Simulation summary

Calculations on TiCoP (Pnma) with r2SCAN meta-GGA yield a calculated band gap of 0.0 eV.
With r²SCAN+rVV10, we obtain for chalcopyrite CdGeAs2 a calculated band gap of 0.2 eV. Experimentally, it has a band gap of 0.55 eV (chalcopyrite).
With HSE06 hybrid DFT, we obtain for a random solid solution of ZrTeSe (P-3m1) a calculated band gap of 0.3 eV.
With r2SCAN meta-GGA, we obtain for ScHf4N5 (I4/m) a calculated band gap of 0.0 eV.